We ran rSCAN on a neutral P vacancy (site 1 of 2) in Ga3PAs2 (space group P3m1) (36-atom cell, from the pure elements) (remark: doubtful: it includes the strain energy of another functional's geometry) and found that its formation energy is 3.49 eV.
We ran GGA-PBE on the neutral nitrogen vacancy (VN) (site 3 of 4) in GaY₃N₄ (space group P3m1) (32-atom simulation cell, with respect to the elemental phases) and found that its formation energy is 1.27 eV.